Computed values

We ran DFT (r2SCAN) on TiFeNiAl (P4/nmm) and found that its formation enthalpy is -0.52 eV/atom.